Simulation summary

tetragonal P42/nmc phase of HfO2 with 6.25% of its cations replaced by Al, one adjacent cation plane after another along the c axis of the polar phase, and 1.56% of its O atoms removed for charge neutrality, no applied stress or strain, modeled with a Hf30Al2O63 cell by LDA (remark: not checked against measurements; the tetragonal cell is distorted, and is tetragonal only on average) => mean electronic dielectric constant 5.03
pristine Mo(110), O atom (bonded to C, and to 2 Mo of the surface) of intact adsorbed CF3COOH, θ = 0.89 nm⁻² by PBEsol ΔSCF on r2SCAN+rVV10 geometries (remark: its lab check passed, but had no case like this) => O 1s binding energy (referenced to the Fermi level, calibrated to one measured line) 531.62 eV
diamond cubic Si, Sc_i, charge +1, spin 1, about C3v symmetry, nucleus: Si with 4 Si at 2.31 to 2.44 Å and 1 Sc at 2.55 Å, 2.55 Å from the atom with the most spin by r2SCAN on HSE06 geometries (remark: the ground state is unsure) => integrated spin magnetization in the atom's Voronoi volume 0.049 electrons
amorphous HfO2 with 6.7 OH per nm², reaction O-[C5H13O2Si]* + Hf(OtBu)4 → O-Hf(OtBu)3* + [C5H13O2Si]OtBu* (Hf(OtBu)4 = tetrakis(tert-butoxo)hafnium) at a full inhibitor layer of trimethoxy(propyl)silane (bound by Si(nPr)(OMe)3 + H* → SiC5H13O2* + CH4O; 2.5 per nm²), 1.19 nm² cell, gas at 10 Pa by transition-state theory on ωB97M-V//r2SCAN+rVV10 (remark: not checked against measurements; a higher saddle may lie on the way; an unconfirmed saddle; one patch of a glass that a learned potential made; other bonds change too; with estimated vibrations) => log kb (base 10, backward reaction, s⁻¹) at 250 °C 1.2
[Fe(OH)(H2O)5]⁺ = [Fe(OH)2(H2O)3] + H2O + H⁺ (aqueous) by PBE0-D3(BJ)/SMD//B3LYP-D4 with no outer waters and a literature proton hydration energy (remark: the same calculation in ωB97M-V/SMD missed its lab check; the method's mean absolute error on like measurements is 4.1 log units) => acid dissociation exponent at 25 °C 11.3
amorphous In-Ga-O with In:Ga = 1:5, O atom (bonded to 1 In and 2 Ga; 2.66 Å from the defect) at interstitial H (charge -1; as H on metal; nearest metals Ga at 1.5 Å, Ga at 2.5 Å, In at 2.5 Å, Ga at 3.0 Å and Ga at 3.2 Å) by LAK on r2SCAN geometries (remark: such values missed their lab check; a learned potential made the glass; usually not the lowest form at this charge; includes a lasting rearrangement of the glass) => C_Q(¹⁷O) 4.86 MHz
[CrF2(OH)3(H2O)]²⁻ anion in water, octahedral coordination, spin quartet by B3LYP-D4/C-PCM with 12 explicit outer waters => mean bond length ⟨Cr–F⟩ 1.966 Å, average Cr–O distance to the hydroxo ligands 1.966 Å, mean chromium–oxygen distance for inner-sphere water ligands 2.120 Å, number of hydrogen bonds donated to outer-sphere water molecules 5, number of hydrogen bonds accepted from outer-sphere water molecules 10
the gas-phase reaction ZrMe(NMe2)3 → Zr(NMe2)3 + Me by a collision-limit estimate on ωB97M-V//PBE0-D3(BJ) (remark: not checked against measurements) => log10(k∞,max/s⁻¹) at 200 °C -16.7, log10(k∞,max/s⁻¹) at 300 °C -10.6, log10(k∞,max/s⁻¹) at 400 °C -6.4
a-InGaZnO4 at a low density of 4.75 g/cm³, In atom (neighbours O at 2.03, 2.04, 2.20 and 2.22 Å; nearest metal In at 3.27 Å; 2.3 Å from the defect) at an O vacancy (charge +2; the missing O was bonded to 3 In; nearest metals In at 2.2 Å, In at 2.3 Å, In at 2.6 Å, Ga at 3.3 Å and Zn at 3.7 Å) by r2SCAN ΔSCF (remark: not checked against measurements; a learned potential made the glass; includes a lasting rearrangement of the glass; without the cell's charged background, about 0.2 eV higher per unit of positive charge) => In 3d core-level shift (CLS) from the mean In binding energy in the pristine film 1.02 eV
atomic F adsorbed on chlorinated α-Al2O3(0001), with 5.1 terminal Cl and 5.1 bridging OH per nm², coverage 0.73 per nm², reacted: on 1 Al, Cl came loose from the slab, and in the surface 1 Al-Cl bond opened by rev-vdW-DF2//r2SCAN+rVV10 (remark: not checked against measurements; other products may be lower) => energy of reactive adsorption from the gas phase, negative for exothermic adsorption -2.75 eV
reaction AlH2(Me-amd)* → AlH(Me-amd)* + H* on Ir(111), Me-amd: N,N'-dimethylacetamidinate by rev-vdW-DF2 (remark: this method missed its lab check) => transition-state energy relative to the gas-phase reactant -4.06 eV
Hf0.5Zr0.5O2 with the monoclinic P21/c structure, Cr acceptors on 12.5% of the cation sublattice, O-site vacancies (3.12%) providing charge compensation, unstressed, disorder represented by a single Hf14Zr14Cr4O62 quasirandom cell by GGA-PBEsol => mean strain-clamped static permittivity, electronic plus ionic 18.9, lowest principal clamped static permittivity ε^S 15.9, intermediate principal static κ at fixed strain 19.4, ε_max^S (static, largest principal value) 21.4
short-circuited metal-ferroelectric-metal capacitor of P4mm BaTiO3(001) with SrO-terminated SrRuO3(001) as the metal, 17-cation-layer film, TiO2 termination, biaxial epitaxial strain of -0.6%, SrRuO3 (cubic perovskite) strained to the film lattice, abrupt monodomain model by PBEsol on r2SCAN+rVV10 geometries (remark: not checked against measurements; sensitive to spin; a band edge may be pinned at the Fermi level) => electric field in the film perpendicular to the interfaces (positive in the polarisation direction) -2.5 MV/cm
otherwise clean Si(001)-2×1, with one C atom in the nearest like top site that isn't bonded to the site, reaction SiH3* → SiH2* + H* (decomposition of an adsorbed fragment; the group's H moves to a surface Si atom that is three or more bonds from its site, and its Si atom bonds to a surface Si atom that is bonded to its site) at the two atoms of one dimer (Si-SiH3 and Si-H), 2.36 nm² cell by HSE06-D3(BJ)//r2SCAN+rVV10 (remark: r2SCAN+rVV10 missed its lab check on barriers; a bare dimer is flat rather than buckled in some state; a lower path may exist; a spin crossing wasn't calculated; a structure isn't fully relaxed; its electronic state is in doubt; the product isn't quite the equation's) => reverse barrier relative to an intermediate state 0.41 eV
gas-phase reaction HfCl4 + cyclo[CH2SiH2CH2SiH2] → Hf(CH2SiH2CH2SiH2Cl)Cl3, second reactant: a molecular model of a carbosilane ring of two Si; surface modeled: a low-k organosilicate by PW6B95-D3(BJ)//ωB97X-D3(BJ) (remark: not checked against measurements; the new group bends back onto the metal, which a surface may not allow; the bond is only partly broken in the product) => 298 K reaction enthalpy -20.0 kJ mol⁻¹
freestanding ZrO2 membrane with (011) faces and 3 cation layers, derived from the centrosymmetric Pbcn polymorph, Miller indices referred to a 5.0 × 5.6 × 5.2 Å cell, clean surface by one-shot HSE06 on r2SCAN+rVV10 orbitals and geometries (remark: not checked against measurements) => energy of the parent bulk crystal relative to the bulk monoclinic (P21/c) phase 108.6 meV per cation